| Formula | Space group | System | Method | Remark | Fermi contact hyperfine parameter a of ¹¹⁵In [MHz] | ¹¹⁵In dipolar hyperfine coupling T (A∥ = A_iso + 2T) [MHz] |
|---|---|---|---|---|---|---|
| bixbyite In2O3 | Ia-3, cubic | Ga_In-Mg_In complex, charge 0, spin 1/2, on the In site with 6 O at a mean 2.18 Å and the In site with 6 O at a mean 2.19 Å, about C1 symmetry, nucleus: In with 5 O at 2.11 to 2.20 Å, 2.57 Å from the atom with the most spin | DD-PBE0 on HSE06 geometries | a lower, rearranged state exists; the isotropic part lacks core polarization | -192 | 1.51 |